First-principles data

Co₂PdPt₅ (I4/mmm), +2.4% uniaxial strain along [001] | HSE06 | softest optical mode frequency at q = 0 (negative if unstable): 64.74 1/cm
CoZn₅ (R32) | HISS | softest optical mode frequency at q = 0 (negative if unstable): 103.4 1/cm